formula; space group; system; functional; density of states N(E) averaged over approximately EF ± 0.2 eV [states/eV per atom]
tetragonal Cd1 Se4 Sn3 (110); P4/mmm; 11.8 Å thick; PBEsol; 0.046